Computed values

Q: What does r2SCAN give for Ir1 Sn1 Ta1 [F-43m]?
A: The elastic stiffness constant C11 is 298 GPa, the elastic stiffness constant C12 is 148 GPa and the elastic stiffness constant C44 is 90.1 GPa.

Q: What does r2SCAN give for Sc3NiRh2 [P4/mmm]?
A: The Drude plasma energy ħΩ_p is 4.64 eV, the rms Fermi velocity ⟨v_F²⟩^(1/2) is 5.35 ×10⁵ m/s, the interconnect figure of merit ρλ is 13.1 ×10⁻¹⁶ Ω m², the lowest plasma frequency ωp is 3.79 eV, the maximum Drude plasma frequency is 5.98 eV and the resistivity–mean free path product along the best axis is 8.47 ×10⁻¹⁶ Ω m².

Q: What does r2SCAN give for Ca2 O4 Pt1 [Cmmm]?
A: The V/N is 14 Å³/atom.

Task: estimate the r2SCAN result for Ge1 Pt1 Rh2 [Cmcm].
Answer: Rh 4d orbital occupancy per atom 8.3, occupied Rh 4d band center relative to the Fermi level -2.66 eV, Pt 5d orbital occupancy per atom 8.9, occupied Pt 5d band center relative to the Fermi level -3.45 eV, Ge 4s orbital occupancy per atom 1.3 and occupied Ge 4s band center relative to the Fermi level -9.93 eV